half-Heusler HfRhSb (F-43m) | optB86b-vdW | net moment 0.00 μB per atom
MgGa4Al7Nb3O24 (Cm) | DFT (r2SCAN) | net moment 0.00 μB per atom